First-principles data

Q: What does GGA-PBEsol give for SiSn [I-4m2]?
A: The density of states within about 0.2 eV of the Fermi level is 0.401 states/eV per atom and the mean Fermi velocity is 12.58 10⁵ m/s.

Task: estimate the GGA-PBE result for VFeSr$_{2}$O$_{6}$ [P4/mmm] (at 8 GPa).
Answer: density of states within about 0.2 eV of the Fermi level 0.254 states/eV per atom, spin polarisation near the Fermi level -33.96 % and largest spin moment on one atom 2.649 μB

Q: What does GGA-PBEsol give for HgLi$_{3}$ [Fm$\bar{3}$m] (under biaxial strain of +1.6% in the (110) plane, other dimensions fixed)?
A: The density of states within about 0.2 eV of the Fermi level is 0.421 states/eV per atom, the mean Fermi velocity is 7.876 10⁵ m/s, the energy relative to the unstrained cell is 1.494 meV/atom and the mean in-plane stress, positive in tension is 0.965 GPa.

Task: estimate the PBE+D3(BJ) result for TiReS2Te2 [P-6m2] (on the lattice of TaReS2Te2).
Answer: density of states within about 0.2 eV of the Fermi level 0.942 states/eV per atom